Computed values

Calculations on TiNbSi2As2 (P4mm, #99) with AM05 yield a density of states within about 0.4 eV of the Fermi level of 0.313 states/eV per atom.
With r2SCAN, we obtain for neutral interstitial Bi (Bi_i) in Y6CuBi2 (P31m, #157) (27 atoms per supercell) (remark: doubtful: two programs disagree under PBEsol) a density of states within about 0.4 eV of the Fermi level of 0.758 states/eV per atom, a net spin moment of the cell of 10.66 μB and a largest spin moment on one atom of 0.477 μB.
With r2SCAN, we obtain for a Pb dopant on a Ga site (Pb_Ga) (4-fold site) in In4Ga2N5As (P1, #1) (1 out of 4) a density of states within about 0.4 eV of the Fermi level of 0.059 states/eV per atom.
With PBEsol, we obtain for neutral C at an interstitial site (C_i) in Ti2PdIn (P4/mmm, #123) (32 atoms per supercell) (remark: doubtful: the average over energy may be far from the value at the Fermi level itself, and can even change the other way) a density of states within about 0.4 eV of the Fermi level of 1.082 states/eV per atom.